Formula  Space group  System  Theory  Remark  Defect formation energy [eV]
MoTiW2Te8  Pmm2  neutral Te-on-W antisite (site 1 of 2), 24-atom host supercell, chemical potentials taken from the elemental phases  PET-MAD-S 1.6 (machine-learned potential)  doubtful: it includes the strain energy of another functional's geometry  2.60
ScHfCo4  F-43m  neutral Co vacancy, 24-atom cell, from the pure elements  GGA-PBEsol  doubtful: the cells may be in different spin or electronic states, so their differences needn't come from the stated change  2.51
SrMgPdZn  R3m  neutral Pd-on-Mg antisite, 32-atom cell, from the pure elements  r²SCAN  -  -0.50
MgCoZn11  P-1  neutral Zn vacancy (next to 2 Co and 8 Zn), 26-atom cell, from the pure elements  MACE-MPA-0 (machine-learned potential)  -  0.61
ordered InTe0.5Se0.5  P3m1  neutral Se vacancy (site 1 of 2), 32-atom host supercell, chemical potentials taken from the elemental phases  r2SCAN+D3(BJ)  -  3.01
SnGe13  Imm2  neutral Ge vacancy (site 2 of 7), supercell size: 28 atoms, chemical potential limit: Ge-rich  LDA  -  1.79
Cu9Al2Ge  P4/mmm  neutral Ge-on-Cu antisite (site 2 of 4), 48-atom cell, from the pure elements  GGA-PBEsol  -  0.70
AuPtSr2N  P4/mmm  neutral Au self-interstitial, 30-atom host supercell, chemical potentials taken from the elemental phases  SCAN+rVV10  doubtful: it includes the strain energy of another functional's geometry  0.78
KGeVCl6  P312  neutral K self-interstitial, 27-atom host supercell, chemical potentials taken from the elemental phases  r²SCAN  -  -2.75
Ta5C2N3  P-6m2  neutral N self-interstitial, 40-atom host supercell, chemical potentials taken from the elemental phases  r²SCAN  -  -0.57
CdHg2Te3  Pmm2  neutral Hg interstitial, 24-atom cell, from the pure elements  LDA  doubtful: it includes the strain energy of another functional's geometry  0.90
TiZr4Hf2N7  Cm  neutral N vacancy (site 6 of 7), 42-atom host supercell, chemical potentials taken from the elemental phases  HSE06  doubtful: it includes the strain energy of another functional's geometry  3.32
Ni3Pt4Co  C2/m  neutral Ni vacancy (next to 2 Co, 4 Ni and 6 Pt), 24-atom host supercell, chemical potentials taken from the elemental phases  GGA-PBEsol  -  1.24
MoW2Nb2Ta  Amm2  neutral Nb vacancy (14-fold site), 24-atom host supercell, chemical potentials taken from the elemental phases  HSE06  doubtful: it includes the strain energy of another functional's geometry  3.85
PdPtS4  P21/c  neutral S vacancy (next to 2 Pt and 1 S), 24-atom host supercell, chemical potentials taken from the elemental phases  SevenNet-0 (machine-learned potential)  doubtful: it includes the strain energy of another functional's geometry  1.28
Ir2Ru4MoW  Amm2  neutral Ir vacancy, 32-atom host supercell, chemical potentials taken from the elemental phases  MACE-MPA-0 (machine-learned potential)  -  3.33